{"compound": "BaCu2Te2", "space_group": "Pnma", "system": "(111) surface", "method": "r2SCAN+rVV10", "surface formation energy [J/m2]": 0.61}
{"compound": "TiNbTc", "space_group": "P3m1", "system": "(10-10) surface", "method": "r2SCAN", "surface formation energy [J/m2]": 2.70}
{"compound": "LaSc2S4", "space_group": "Cmcm", "system": "(131) surface", "method": "r2SCAN", "surface formation energy [J/m2]": 0.73}
{"compound": "ErScNi", "space_group": "Pnma", "system": "(012) surface, no spin", "method": "r2SCAN", "surface formation energy [J/m2]": 1.39}
{"compound": "BaTbCuTeS2", "space_group": "Pnma", "system": "(101) surface", "method": "r2SCAN", "surface formation energy [J/m2]": 0.48}
{"compound": "Zn2Ge3O8", "space_group": "C2/c", "system": "(11-2) surface", "method": "r2SCAN", "surface formation energy [J/m2]": 1.08}
{"compound": "ordered Cd0.5Zn0.5S", "space_group": "R32", "system": "(01-11) surface", "method": "r2SCAN+rVV10", "surface formation energy [J/m2]": 0.38}
{"compound": "NbV5C3", "space_group": "C2/m", "system": "(110) surface", "method": "r2SCAN", "surface formation energy [J/m2]": 2.97}